| Crystal | System | Method | Magnetic moment within the Br's atomic spheres (at 16.19 fs) [μB] | Magnetic moment within the Br's atomic spheres (at 33.79 fs) [μB] | Magnetic moment within the Br's atomic spheres (at 53.59 fs) [μB] | Magnetic moment within the Br's atomic spheres (at 77.79 fs) [μB] | Magnetic moment within the Br's atomic spheres (at 106.39 fs) [μB] | Magnetic moment within the Br's atomic spheres (at 141.59 fs) [μB] |
|---|---|---|---|---|---|---|---|---|
| silicon (100) (clean p(2×2) asymmetric-dimer starting surface, HBr uptake 0.8 nm⁻²) | recoil ejection of Br from the surface, single trajectory, topmost Br bonded to 1 surface Si atom and given 4.988 eV of kinetic energy along the outward normal, 1.18 nm² supercell, T = 0 K | r2SCAN molecular dynamics | 0.00 | 0.00 | 0.00 | 0.00 | 0.38 | 0.40 |